Simulation summary

Hg2SeTe [I-42d], on the lattice of Cd2SeTe
functional: r2SCAN meta-GGA
mean nearest-neighbour distance: 2.713 Å
average nearest-neighbor distance at the 4-coordinate Hg site: 2.749 Å

BSe [R-3m], -0.8% biaxial strain parallel to (0001)
functional: r2SCAN+D4
strain energy per atom: 1.966 meV per atom
average in-plane normal stress (+ tensile, − compressive): -2.402 GPa

Al8Au3Pt [Pm-3m]
functional: PET-MAD-S 1.6 (machine-learned potential)
isotropic shear modulus μ (Hill approximation): 38.36 GPa
E_Hill: 102.6 GPa
highest zone-center phonon frequency of the computed cell: 321.9 1/cm
formation energy referenced to the Fm-3m phases of AuAl2 and PtAl2: -3.997 meV per atom
ν_VRH: 0.338
longitudinal sound velocity vl (polycrystalline): 4.507 km s⁻¹

InGa3Sb2As2 [P3m1]
functional: PET-OMat-S (machine-learned potential)
isotropic shear modulus μ (Hill approximation): 28.10 GPa
E_Hill: 70.46 GPa
elastic stiffness constant C11: 87.47 GPa
elastic stiffness constant C12: 34.26 GPa
elastic stiffness constant C13: 19.95 GPa
elastic stiffness constant C33: 106.3 GPa

HgRb2Se [Fm-3m]
functional: SevenNet-0 (machine-learned potential)
ΔEf: -0.7 eV/atom

CuAsSe [Pnma]
functional: r2SCAN+rVV10
average DOS within approximately ±0.4 eV of the Fermi level: 0.129 states/eV per atom

Cd4Hg2S3Se3 [Cm]
functional: HISS
me*: 0.13 mₑ

BiNa2RbBr6 [R3]
functional: r2SCAN+D3(BJ)-ATM
ΔEf: -1.6 eV/atom